Calculated properties

1. hydroxylated anatase TiO2(001) with 4.7 terminal OH/nm², reaction O-H* + SiH(NMe2)3 → O-SiH(NMe2)2* + HNMe2 (first ligand exchange), surface supercell of 1.28 nm²: r2SCAN+rVV10 (remark: the saddle covers only a later part of the step) Bader charge on the reacting O atom in the transition state -1.25 e, Bader charge on the reacting H atom in the transition state 0.42 e, Bader charge on the reacting Si atom in the transition state 3.10 e, Bader charge on the reacting N atom in the transition state -1.23 e
2. Co substituting for Ni at the Σ9 (221)[1-10] symmetric tilt grain boundary in CsCl-type NiAl, most compressed Ni substitutional site, solute coverage 1/0.74 nm⁻²: r²SCAN (remark: not checked against measurements) impurity segregation energy with respect to a substitutional lattice site in bulk NiAl (negative if bound) 0.33 eV
3. AlH(CH3)2 adsorbed on Al-terminated RuAl(100) precovered with 6.5 CH3 per nm², 1.07 nm² cell: rev-vdW-DF2 shortest bond from adsorbate Al to surface Al 2.63 Å, shortest interfacial Al–Ru bond, adsorbate Al to surface Ru 2.79 Å, shortest interfacial C–Al bond, adsorbate C to surface Al 2.26 Å, shortest interfacial H–Al bond, adsorbate H to surface Al 1.67 Å, longest Al-C bond length in the adsorbate 2.08 Å, d_Al–H of the adsorbed species 1.75 Å
4. short-circuited capacitor of tetragonal P4mm KNbO3(001) with Ni-terminated NiAl(001) electrodes, 16 cation planes thick, ending in NbO2 below and KO above, CsCl-type NiAl strained to fit the film, abrupt single-domain model, polarized toward the top interface, at the interface that the polarization points toward: r2SCAN+rVV10 (remark: not checked against measurements) vertical distance between the outermost film cations and the electrode's surface plane 2.35 Å, first-layer buckling of the electrode 0.34 Å, σ_Bader (electrode half next to the interface) 0.69 e/nm², mean O Bader charge (outermost O sites of the film) -1.16 e, largest outward offset of the film's O from its terminal cation layer 0.18 Å
5. bare TiN(100), C atom (bonded to 3 H and N) of intact adsorbed MeNH2, coverage 0.86 per nm²: RPBE ΔSCF on r2SCAN+rVV10 geometries (remark: its lab check passed, but had no case like this) C 1s binding energy (referenced to the Fermi level, calibrated to one measured line) 287.12 eV
6. niobium disilicide (NbSi2) (P6222), off-center N_Si: r²SCAN (remark: not checked against measurements) ΔE_f relative to the most stable N site (Nb-rich limit set by E_f = 0 for a native defect) 0.05 eV, ΔE_f relative to the most stable N site (Si-rich limit set by E_f = 0 for a native defect) 3.12 eV, relative formation energy of N (most stable site = 0) at chemical potentials midway between the two limits 1.19 eV
7. gas-phase ion-pair formation e⁻ + VCl3(NHtBu) → VCl2(NHtBu)⁺ + Cl⁻ + e⁻: B2GP-PLYP-D3(BJ)//ωB97X-D3(BJ) (remark: not checked against measurements; spin-contaminated) thermochemical threshold E_th(0 K) 7.68 eV
8. Hf segregated at the Σ5 (210)[001] symmetric tilt grain boundary in fcc Rh, one segregated atom for every 0.81 nm² of boundary: r²SCAN (remark: only its sign was checked against measurements; the host has moments that may be an artifact) free-surface minus interface segregation energy per solute atom (Rice-Wang, negative = embrittling), with the most stable site on either fracture surface 0.13 eV, ΔW_sep (solute at its lowest-energy fracture-surface site) 0.03 J/m2